Simulation summary

Task: estimate the DFT-PBEsol result for the band of the Si-O stretch of OH bonded to Si (mixed with the motion of the slab's own bonds; bend of OH bonded to Si; one mode per cell) at the reacting site before the step O-Hf(C5H5)(NMe2)(OH)* + H2O → O-Hf(C5H5)(OH)2* + HNMe2 (earlier: HfCp(NMe2)3 binds at O-H and loses NMe2 as HNMe2, then H2O replaces the grafted group's NMe2 with OH, releasing HNMe2) on α-cristobalite SiO2(101) with 4.9 single silanols per nm² (1.6 nm² cell).
Answer: mean length of the bonds involved in the stretch 1.641 Å

Task: estimate the harmonic transition-state theory on rev-vdW-DF2 result for the reaction Ni(iPr-dad)* → Ni(CH3CH(CH3)NCHCHNC(CH3)CH3)* + H* on Al-terminated Ni2Al3(10-11) (iPr-dad: 1,4-diisopropyl-1,4-diazabutadiene) (remark: this method missed its lab check on barriers).
Answer: log10 of the forward rate constant in s⁻¹ at 200 °C 5.2, log10 of the forward rate constant in s⁻¹ at 300 °C 6.6, log10 of the forward rate constant in s⁻¹ at 400 °C 7.6 and log10(k_rev/s⁻¹) at 300 °C, per site at unit coverages 6.9

Task: estimate the PBEsol ΔSCF on r2SCAN+rVV10 geometries result for an F atom (bonded to C; F-C 1.35 Å; one of 3 alike) of intact adsorbed hexafluoroacetylacetone (enol) on bare, unpassivated (001) surface of the C54 polymorph of TiSi2 (adsorbed at an areal density of 0.64/nm²) (remark: not checked against measurements; the thin slab distorts; the surface is metastable, as it has a lower form).
Answer: core-level F 1s binding-energy shift (relative to F bonded to C in gaseous Hhfac, F-C 1.35 Å, after adding the adsorbate-free surface's work function) -2.52 eV

Q: What does DFT-r2SCAN give for Mn at the coincidence interface of Cu(111) with O-terminated α-quartz SiO2(0001) (one solute atom per 0.66 nm², matched at 4:1 surface cells, rotated by 0°, SiO2 strained by 2.8% and 2.8%) (remark: this method missed its lab check; an idealized interface, with no sites tried inside the SiO2; the fracture surfaces are metastable; may depend strongly on the coverage; the conductor would break within itself first; the bare oxygen-rich face may have a lower form)?
A: The Rice-Wang strengthening energy per solute atom (positive = strengthening, negative = embrittling), solute remaining on the Cu surface is 1.14 eV and the change in work of separation per area for cleavage that leaves the solute on copper is 0.27 J m⁻².

Q: What does r2SCAN molecular dynamics give for one impact of a neutral 50 eV Ne atom on p(2×2) asymmetric-dimer model of clean Si(100) (normal incidence, impact parameters 1.79 Å to top-layer Si and 0.84 Å to Si at depth 1.4 Å, slab at 0 K, depth measured from the topmost host atom, positive inward) (remark: one trajectory, not a mean)?
A: The projectile kinetic energy at 0.6 fs is 49.98 eV, the projectile kinetic energy at 3.6 fs is 49.84 eV, the projectile kinetic energy at 6.6 fs is 49.29 eV, the projectile kinetic energy at 9.6 fs is 47.79 eV, the projectile kinetic energy at 12.6 fs is 44.78 eV and the projectile kinetic energy at 15.8 fs is 38.72 eV.

Task: estimate the DFT-HSE06 result for the nitrogen vacancy with an added sulfur atom near the interface of SiO2 deposited on the polar faces of GaN (1.3 Å from the SiO2/Ga-face GaN(0001) interface (interface 1), on the GaN side) (remark: one site in one model; the defect moves or rebonds away from this site).
Answer: net spin polarization N↑ − N↓ in charge state +1 0.00 Bohr magnetons, length of the shortest bond formed by the S atom, with Ga, charge state +1 2.283 Å and IAO charge on the sulfur atom (q = +1) -0.15 e

Q: What does TASK give for Cu_Ga near the a-HfO2/a-InGaZnO4 interface (a-InGaZnO4 side of interface 1, d = 3.1 Å) (remark: one site in one model; shallow levels aren't counted)?
A: The preferred charge state for a Fermi level at the valence band top of amorphous InGaZnO4 is 0.00 e and the equilibrium defect charge in the n-type limit, EF = EC of amorphous InGaZnO4 is -1 e.

Q: What does HSE06 ΔSCF on r2SCAN+rVV10 geometries give for an I atom (in H2ISi; bonded to Si) of reacted SiH2I2 (split into FH2ISi (with F from the slab, with no bond to the surface) and I (on Zn)) on fluorinated wurtzite ZnO(10-10), with 11.9 F per nm² (coverage 0.75 per nm²) (remark: not checked against measurements; the surface is metastable, as it has a lower form; other products may be lower)?
A: The ΔBE(I 3d5/2) vs. I bonded to Si in SiH2I2(g) is -0.26 eV.

Q: What does DFT-r2SCAN give for an In atom (bonded to 4 O at 2.08 to 2.13 Å) in amorphous In2O3 (defect-free, quenched sample 7) (remark: such values missed their lab check, which had only other elements; a learned potential made the glass)?
A: The quadrupole coupling constant C_Q of ¹¹⁵In is 301 MHz and the electric field gradient asymmetry parameter is 0.42.

Q: What does HSE06 on r2SCAN geometries give for an O atom (bonded to 2 In and 2 Zn; 3.25 Å from the defect) at an O vacancy (charge +2; the missing O was bonded to 2 In and 2 Zn; nearest metals Zn at 2.2 Å, In at 2.3 Å, In at 2.5 Å, Zn at 2.5 Å and In at 3.4 Å) in a-In–Ga–Zn–O with cation ratio In:Ga:Zn = 10:1:1 (remark: such values missed their lab check; a learned potential made the glass)?
A: The C_Q(¹⁷O) is -1.38 MHz.

Task: estimate the r2SCAN+rVV10 result for a single Mg adatom at a close-packed step of Ta(110) (remark: this method missed its lab check on barriers; the slab's magnetism may be an artefact).
Answer: hop barrier for an adatom attached at the step's foot, moving along the step 0.150 eV and E_hop for descent over the step (from the upper edge) 0.596 eV

Task: estimate the rev-vdW-DF2 result for atomic Mo adsorbed on Si-terminated Mo3Si(110) precovered with 14.8 Si per nm² (1.35 nm² cell) (remark: the layer has a lower arrangement that the search missed).
Answer: shortest Mo-Si distance (adsorbate Mo, surface Si) 2.40 Å and nearest-neighbor distance from adsorbate Mo to surface Mo 3.15 Å

Q: What does DFT-r2SCAN give for an O atom (bonded to 2 In, 1 Ga and 1 Zn; 2.91 Å from the defect) at interstitial H (charge -1; as a hydroxyl; nearest metals Zn at 2.3 Å, Zn at 2.4 Å, Ga at 2.6 Å, In at 2.6 Å and In at 3.0 Å) in amorphous In-Ga-Zn oxide (In:Ga:Zn = 1:3:2) (remark: such values missed their lab check; a learned potential made the glass; metals trap two of the electrons, and in HSE06 such forms are almost never as stable as charge +1)?
A: The C_Q(¹⁷O) is 2.54 MHz and the electric field gradient asymmetry parameter is 0.68.

Q: What does DFT-r2SCAN give for an O atom (bonded to 1 In, 1 Ga and 1 Zn; 3.39 Å from the defect) at interstitial H (charge -1; as a hydroxyl; nearest metals Ga at 2.4 Å, Ga at 2.4 Å, Ga at 2.5 Å, In at 2.6 Å and Ga at 2.8 Å) in a-In–Ga–Zn–O with cation ratio In:Ga:Zn = 1:4:1 (remark: such values missed their lab check; a learned potential made the glass; metals trap two of the electrons, and in HSE06 such forms are almost never as stable as charge +1; includes a lasting rearrangement of the glass)?
A: The C_Q(¹⁷O) is -4.68 MHz and the electric field gradient asymmetry parameter is 0.60.

Q: What does rev-vdW-DF2 give for CH3C(CH2)(CH3)NH2* + O* -> CH3C(CH)(CH3)NH2* + OH* on W (110)?
A: The length of the breaking C-H bond in the transition state is 1.59 Å, the H···O distance in the TS geometry (bond making) is 1.17 Å, the absolute value of the transition-state imaginary frequency, frozen slab is 1155 cm-1, the net Bader charge of the adsorbate at the transition state is -1.40 e and the ZPE correction to the forward barrier is -0.13 eV.

Task: estimate the optB88-vdW//rev-vdW-DF2 result for the reaction MoH2Cp2* → MoH2(cyclo[CCHCHCHCH])(Cp)* + H* on Mo(110) (remark: this method puts whole depositions too far uphill; an adsorbate's ring lies on the surface, and has nearly left its metal).
Answer: surface reaction energy ΔE, each adsorbate in its own cell -0.76 eV